Simulation summary

monoclinic hafnium dioxide, H_i–H_i pair, spin-polarized, total moment 1 μB at charge state +1 and 0 μB at charge state 0, not the lowest-energy structure but a metastable one at charge state 0 / DD-r²SCAN (remark: one charge is never the lowest (negative U); a lower electronic state was found; such barriers missed their lab check, and real ones can be far lower) / E_b,n (classical, CC diagram, q = +1 before capture): 0.00 eV / ΔE_b for e⁻ capture (Marcus), initial charge state +1: 0.01 eV
4H-silicon carbide, V_Si, quasi-cubic (k) Si site, total magnetic moment 3 μB for q = -1 and 2 μB for q = -2, metastable configuration for q = -1 / HSE06 (remark: from an extrapolated curve; such barriers missed their lab check, and real ones can be far lower) / E_b,n (classical, CC diagram, q = -1 before capture): 0.20 eV
gallium(III) nitride, V_N–Sc_Ga pair, N↑ − N↓ equivalent to 1 μB at q = +2 and 0 μB at q = +1 / HSE06 (remark: such barriers missed their lab check, and real ones can be far lower) / E_b,n (classical, CC diagram, q = +2 before capture): 1.13 eV / ΔE_b for e⁻ capture (Marcus), initial charge state +2: 1.22 eV / classical barrier for hole capture at charge state +1 (configuration-coordinate diagram): 0.06 eV / Marcus-theory energy barrier to hole capture, initial charge +1: 0.06 eV
silicon, N_i, spin-polarized, total moment 1 μB at charge state 0 and 0 μB at charge state -1, not the lowest-energy structure but a metastable one at charge state -1 / r2SCAN (remark: one charge would lose its carrier to a band; such barriers missed their lab check, and real ones can be far lower) / E_b,n (classical, CC diagram, q = 0 before capture): 0.04 eV / ΔE_b for e⁻ capture (Marcus), initial charge state 0: 0.04 eV / Marcus-theory energy barrier to hole capture, initial charge -1: 0.82 eV